Calculated properties

According to optB88-vdW//rev-vdW-DF2, CH₃C(C)O* → CH₃CO* + C* on Co(0001) (remark: not checked against measurements) has a ΔrE for separately adsorbed species of 0.38 eV.